First-principles data

When H hopping along Si⁰-Si¹⁺-O at a thick Si(001)/SiO2 interface, model H (entry 29: Si-Si 2.36 Å, Si-O-Si 145°) at +4.0% strain is calculated with PET-MAD (a learned potential), the formation energy with respect to the atom in crystalline silicon is -0.599 eV and the migration barrier is 0.874 eV.